Calculated properties

Ni8VAs2 (Immm), double counting: fixed, bands: pbesol, kelvin: 600
functional: PBEsol+DMFT at 600 K with a fixed double counting, paramagnetic
theoretical paramagnetic-phase band gap from dynamical mean-field theory: 0.0 eV
DMFT quasiparticle mass enhancement m*/mb: 1.38
Sommerfeld coefficient γ per formula unit from DMFT: 25.5 mJ/(mol K²)
largest screened local moment along one axis from paramagnetic DMFT: 0.22 μ_B
largest single-axis instantaneous local moment from dynamical mean-field theory: 1.88 μ_B

ZnRhY (Pnma)
functional: PBEsol+DMFT at 600 K with a fixed double counting, paramagnetic
theoretical paramagnetic-phase band gap from dynamical mean-field theory: 0.0 eV
DMFT quasiparticle mass enhancement m*/mb: 1.03
Sommerfeld coefficient γ per formula unit from DMFT: 3.9 mJ/(mol K²)
largest single-axis instantaneous local moment from dynamical mean-field theory: 1.09 μ_B
largest screened local moment along one axis from paramagnetic DMFT: 0.05 μ_B